Calculated properties

* Sb8O8BrCl3F4 in P1, gap: G0W0, wavelength: 193, period: 100, width: 30, height: 150: r2SCAN+rVV10 with the gap of G₀W₀@r2SCAN, with independent particles index of refraction of the film at 193 nm 2.56, film extinction coefficient at 193 nm 0.99
* MgAs2O6 (10-11) surface in P-31m: r2SCAN surface energy per unit area 1.1 J m-2